TaSi3C4 (P-43m, No. 215) / MACE-MPA-0 (machine-learned potential) / formation energy from the elements 0.0 eV atom⁻¹
palladium nickel gallium arsenide PdNiGaAs (Pmn2_1, No. 31) / r²SCAN / density of states N(E) averaged over approximately EF ± 0.4 eV 0.332 states/eV per atom
FeCoNi intermetallic (Imm2, No. 44) / EAM (force field) (remark: without LO-TO splitting) / maximum zone-center phonon frequency (no LO-TO splitting) 265 cm⁻¹
BiSbTe3, neutral Bi vacancy in a sheet, 20-atom cell, from the pure elements / r2SCAN+rVV10 (remark: doubtful: it includes the strain energy of another functional's geometry) / defect formation energy 2.2 eV